r2SCAN run on MnPuO4(OH)2 (No. 8) finished: magnitude of the Mn spin magnetic moment with spin-orbit coupling = 2.43 μB, magnitude of the Pu spin magnetic moment with spin-orbit coupling = 1.87 μB, net μ_spin (SOC) = 4.88 μB per formula unit
r2SCAN run on YbAcS3 (No. 63) finished: magnitude of the Yb spin magnetic moment with spin-orbit coupling = 0.66 μB
r2SCAN+U+rVV10 run on Rb2VI4Br2 (No. 12) finished: magnitude of the V spin magnetic moment with spin-orbit coupling = 1.24 μB, net μ_spin (SOC) = 1.04 μB per formula unit
r2SCAN+rVV10 run on KNpPuCl6 (No. 163) finished: magnitude of the Np spin magnetic moment with spin-orbit coupling = 3.70 μB, magnitude of the Pu spin magnetic moment with spin-orbit coupling = 5.08 μB, net μ_spin (SOC) = 9.74 μB per formula unit
r2SCAN+rVV10 run on FrAgUSe3 (No. 63) finished: magnitude of the U spin magnetic moment with spin-orbit coupling = 1.88 μB, net μ_spin (SOC) = 1.89 μB per formula unit
r2SCAN+rVV10 run on Ba2MnPd3Sb4 (No. 115) finished: magnitude of the Mn spin magnetic moment with spin-orbit coupling = 4.14 μB
r2SCAN run on MgCrAu6 (No. 123) finished: magnitude of the Cr spin magnetic moment with spin-orbit coupling = 3.91 μB, net μ_spin (SOC) = 4.52 μB per formula unit
r2SCAN run on MnPt5Ag2 (No. 139) finished: magnitude of the Mn spin magnetic moment with spin-orbit coupling = 4.05 μB, net μ_spin (SOC) = 5.06 μB per formula unit